Compound & System & Method & Remark & Result \\
\hline
clean Mo(110) & reaction 2 SiC4H11O3* → Si2C4H13O6* + C4H9* at a full inhibitor layer of butyltrihydroxysilane (bound by Si(nBu)(OH)3 → SiC4H11O3* + ½ H2; 5.2 per nm²), 1.54 nm² periodic slab model & transition-state theory on rev-vdW-DF2//r2SCAN+rVV10 & r2SCAN+rVV10 missed its lab check on layers' densities and losses; from a constrained structure, not a true saddle; the products may lie far above their lowest places; with estimated vibrations & log10 of the reverse rate constant in s⁻¹ (250 °C) 9.8 \\
clean Pt(111) & reaction Ru(tmm)(CO)3 → C7H5O3Ru* + H* (by C-H scission; Ru(tmm)(CO)3 = tricarbonyl(trimethylenemethane)ruthenium) at a full inhibitor layer of acetic acid (bound by AcOH → C2H3O2* + ½ H2; 7.2 per nm²), less one molecule per cell,, 1.67 nm² periodic slab model & r2SCAN+rVV10 & - & Bader charge of the reacting C atom at the transition state -0.18 e; Bader charge of the reacting H atom at the transition state 0.10 e \\
amorphous Al2O3 film surface with an areal OH density of 7.2/nm² & reaction O-[C3H9Si]* + InCp → O-In* + [C3H9Si]C5H5 (InCp = (cyclopentadienyl)indium) at a full inhibitor layer of (dimethylamino)trimethylsilane (bound by SiMe3(NMe2) + H* → SiC3H9* + C2H7N; 2.7 per nm²), surface cell area 1.11 nm², p = 10 Pa & transition-state theory on ωB97M-V//r2SCAN+rVV10 & not checked against measurements; an unconfirmed saddle; one patch of a glass that a learned potential made; the slab has a lower form; with estimated vibrations & log10 of the rate constant of the reaction from the adsorbed state in s⁻¹ (250 °C) -11.3 \\
clean Ru(0001) & reaction Hf(NMe2)4 → Hf(NMe2)3* + NMe2* (Hf(NMe2)4 = tetrakis(dimethylamido)hafnium) at a full inhibitor layer of (dimethylamino)dimethyl(octyl)silane (bound by SiMe2(nOct)(NMe2) → SiC12H28N* + ½ H2; 1.9 per nm²), less one molecule per cell,, surface cell area 1.57 nm², p = 10 Pa & transition-state theory on r2SCAN+rVV10 & not checked against measurements; the product can fall back, so it assumes a further step that takes 1 s; the reference layer relaxed to a lower form; with estimated vibrations & log10 of the net rate per site in s⁻¹, ignoring competing reactions (150 °C) -18.1; log10 of the net rate per site in s⁻¹, ignoring competing reactions (250 °C) -18.5; log10 of the net rate per site in s⁻¹, ignoring competing reactions (350 °C) -18.7 \\
bare Cu(111) & reaction [C6H6O3P]* + HfCl4 → Cl* + [C6H6O3P]HfCl3* at a full inhibitor layer of phenylphosphonic acid (bound by PhPO3H2 → PC6H6O3* + ½ H2; 4.7 per nm²), 1.48 nm² cell & optB88-vdW//r2SCAN+rVV10 & not checked against measurements; includes a rearrangement of the surface & reaction energy (from the separated reactants to the adsorbed products) 0.36 eV \\
bare TiN(100) surface & bis(cyclopentadienyl)nickel adsorbed, 1.16 nm² periodic slab model & r2SCAN+rVV10 & the adsorbed molecule has a nearly broken bond & shortest distance from the molecule's Ni to the surface's N 1.82 Å; shortest distance from the molecule's C to the surface's Ti 2.61 Å; elongation of the molecule's most stretched Ni-C bond on adsorption 107 %; net Bader charge of the adsorbed molecule -0.89 e \\
amorphous Si3N4 with 4.3 NH2 and 4.3 NH per 100 Å² of surface & reaction N-H* + Ru(EtCp)2 → N-Ru(EtCp)* + EtCpH (Ru(EtCp)2 = bis(ethylcyclopentadienyl)ruthenium) at a full inhibitor layer of pinacolborane (bound by HBpin + H* → BC6H12O2* + H2; 1.7 per nm²), surface cell area 1.16 nm², p = 10 Pa & transition-state theory on optB88-vdW//r2SCAN+rVV10 & not checked against measurements; its edge-sharing tetrahedra may be unusually reactive; one patch of a glass that a learned potential made; the slab has a lower form; with estimated vibrations & Arrhenius activation energy of the reaction from the adsorbed state (250 °C) 2.32 eV; log10 of the rate constant of the reaction from the adsorbed state in s⁻¹ (250 °C) -9.4; log10 of the reverse rate constant in s⁻¹ (250 °C) 9.7; Arrhenius activation energy of desorption of the gaseous product (250 °C) 1.09 eV; log10 of the rate constant of desorption of the gaseous product in s⁻¹ (250 °C) 7.9; log10 of the reaction probability per collision (250 °C) -21.1 \\
bare Ir(111) & reaction HfCl4 → HfCl3* + Cl* at a full inhibitor layer of aniline (bound by aniline → aniline*; 1.3 per nm²), less one molecule per cell,, 1.59 nm² cell, gas at 10 Pa & transition-state theory on optB88-vdW//r2SCAN+rVV10 & not checked against measurements; with estimated vibrations & Arrhenius activation energy of the reaction from the adsorbed state (250 °C) 0.56 eV; log10 of the rate constant of the reaction from the adsorbed state in s⁻¹ (250 °C) 7.7; log10 of the reverse rate constant in s⁻¹ (250 °C) 10.5; log10 of the forward rate per site in s⁻¹, ignoring the reverse reaction (250 °C) 4.1 \\